{"formula": "orthorhombic Mg4MoTeO10", "sg": "Amm2", "xc": "HSEsol", "hole effective mass mh* harmonically averaged over directions [m₀]": 1.925, "highest zone-center phonon frequency of the computed cell [1/cm]": 889.5}
{"formula": "monoclinic Cs2NiPdCoS4", "sg": "C2/m", "xc": "r²SCAN+rVV10", "remark": "doubtful", "hole effective mass mh* harmonically averaged over directions [m₀]": 4.359}
{"formula": "monoclinic LaYSe4", "sg": "C2/m", "xc": "WC", "remark": "doubtful", "hole effective mass mh* harmonically averaged over directions [m₀]": 0.846}
{"formula": "trigonal In4GaAlAs6", "sg": "P3m1", "xc": "r2SCAN", "remark": "doubtful: the gap is so narrow that the bands may be inverted", "hole effective mass mh* harmonically averaged over directions [m₀]": 0.074}
{"formula": "orthorhombic SbTaO4", "sg": "Pnc2", "xc": "r2SCAN", "remark": "doubtful", "hole effective mass mh* harmonically averaged over directions [m₀]": 7.136}
{"formula": "tetragonal LiLuS2", "sg": "I41/amd", "xc": "LDA", "hole effective mass mh* harmonically averaged over directions [m₀]": 0.487}
{"formula": "Mg2ZnCdSe4", "sg": "I-4", "xc": "r²SCAN+D3(BJ)", "hole effective mass mh* harmonically averaged over directions [m₀]": 0.429}
{"formula": "tetragonal Sr4AsBiO", "sg": "I4mm", "xc": "r²SCAN+D3(BJ)-ATM", "remark": "doubtful", "hole effective mass mh* harmonically averaged over directions [m₀]": 0.330}
{"formula": "rhombohedral Na2SnGeI6", "sg": "R3", "xc": "HSE06", "hole effective mass mh* harmonically averaged over directions [m₀]": 0.432, "G_VRH [GPa]": 3.46, "E_Hill [GPa]": 8.48, "elastic constant C11 [GPa]": 10.35, "elastic constant C12 [GPa]": 3.96, "elastic constant C13 [GPa]": 2.86}
{"formula": "tetragonal Sr2Mn2OSe2F2", "sg": "I4/mmm", "xc": "r2SCAN", "remark": "doubtful", "hole effective mass mh* harmonically averaged over directions [m₀]": 1.677}
{"formula": "tetragonal GaAl2P2Sb", "sg": "I-4m2", "xc": "PBEsol+D3", "hole effective mass mh* harmonically averaged over directions [m₀]": 0.229, "G_VRH [GPa]": 38.92, "E_Hill [GPa]": 99.69, "elastic constant C11 [GPa]": 136.5, "elastic constant C12 [GPa]": 32.18}
{"formula": "SrCaZn2Cl8", "sg": "I-4", "xc": "LDA", "hole effective mass mh* harmonically averaged over directions [m₀]": 1.610}
{"formula": "tetragonal MgTl2SiSe4", "sg": "I-42m", "xc": "r2SCAN", "hole effective mass mh* harmonically averaged over directions [m₀]": 0.623}
{"formula": "orthorhombic CdIn2SiAs2P2", "sg": "Fmm2", "xc": "LDA", "hole effective mass mh* harmonically averaged over directions [m₀]": 0.134, "highest zone-center phonon frequency of the computed cell [1/cm]": 444.4, "enthalpy of mixing ΔH_mix from the I-42m end members CdIn2SiAs4 and CdIn2SiP4 [meV/atom]": 5.656}
{"formula": "MgBi2O6", "sg": "P-31m", "xc": "r²SCAN+D3(BJ)-ATM", "remark": "doubtful", "hole effective mass mh* harmonically averaged over directions [m₀]": 3.992}
{"formula": "trigonal RbGaGeBr6", "sg": "P312", "xc": "r2SCAN", "remark": "doubtful: two programs disagree under PBEsol", "hole effective mass mh* harmonically averaged over directions [m₀]": 4.176}
{"formula": "triclinic Rb2LuGaBr5Cl", "sg": "P1", "xc": "r2SCAN", "remark": "doubtful", "hole effective mass mh* harmonically averaged over directions [m₀]": 0.812}
{"formula": "tetragonal RbKAu2C4", "sg": "I4/mmm", "xc": "PBEsol+D3(BJ)", "hole effective mass mh* harmonically averaged over directions [m₀]": 0.729}
{"formula": "orthorhombic Ba2MgP2", "sg": "Cmc21", "xc": "r2SCAN", "hole effective mass mh* harmonically averaged over directions [m₀]": 0.568}
{"formula": "hexagonal FrLuO2", "sg": "P63/mmc", "xc": "TASK", "hole effective mass mh* harmonically averaged over directions [m₀]": 1.018}
{"formula": "Cs2AsBr5", "sg": "I4mm", "xc": "PBEsol", "hole effective mass mh* harmonically averaged over directions [m₀]": 1.917, "G_VRH [GPa]": 5.65, "E_Hill [GPa]": 14.26, "elastic constant C11 [GPa]": 15.38, "elastic constant C12 [GPa]": 5.52, "elastic constant C13 [GPa]": 8.12}
{"formula": "cubic Sr3PbO4", "sg": "Pm-3m", "xc": "r2SCAN", "hole effective mass mh* harmonically averaged over directions [m₀]": 0.186}
{"formula": "rhombohedral Cs3Rb2AgSb2", "sg": "R-3m", "xc": "PBEsol", "hole effective mass mh* harmonically averaged over directions [m₀]": 0.931, "G_VRH [GPa]": 6.77, "E_Hill [GPa]": 17.58, "elastic constant C11 [GPa]": 27.95, "elastic constant C12 [GPa]": 11.30}
{"formula": "monoclinic AlInSi2O7", "sg": "C2", "xc": "vdW-DF-cx", "remark": "doubtful", "hole effective mass mh* harmonically averaged over directions [m₀]": 2.277}
{"formula": "orthorhombic Cd3ZnTeS3", "sg": "Pmm2", "xc": "rSCAN", "hole effective mass mh* harmonically averaged over directions [m₀]": 0.302}
{"formula": "K2Li2HfSe4", "sg": "C2/m", "xc": "HSE12", "remark": "doubtful", "hole effective mass mh* harmonically averaged over directions [m₀]": 0.561}
{"formula": "YGaO3", "sg": "R-3c", "xc": "WC", "hole effective mass mh* harmonically averaged over directions [m₀]": 1.088}
{"formula": "monoclinic Mg2Zn2HfSnO8", "sg": "C2/m", "xc": "LDA", "hole effective mass mh* harmonically averaged over directions [m₀]": 1.671}
{"formula": "SnSiS4", "sg": "I-4", "xc": "r2SCAN", "hole effective mass mh* harmonically averaged over directions [m₀]": 0.909}
{"formula": "orthorhombic Sr3SSe2", "sg": "Immm", "xc": "r2SCAN", "hole effective mass mh* harmonically averaged over directions [m₀]": 0.497, "G_VRH [GPa]": 31.51, "E_Hill [GPa]": 77.29, "Poisson's ratio νH in the Hill approximation": 0.226, "longitudinal wave velocity of the polycrystalline aggregate [km s⁻¹]": 4.605}
{"formula": "orthorhombic Nb2Se5", "sg": "Fdd2", "xc": "r2SCAN", "remark": "doubtful: this method may have relaxed the cell to another structure than the given one", "hole effective mass mh* harmonically averaged over directions [m₀]": 1.308}
{"formula": "LiNbIrTl", "sg": "F-43m", "xc": "PBEsol", "hole effective mass mh* harmonically averaged over directions [m₀]": 0.263, "G_VRH [GPa]": 58.99, "E_Hill [GPa]": 158.3, "elastic constant C11 [GPa]": 213.9, "elastic constant C12 [GPa]": 143.3}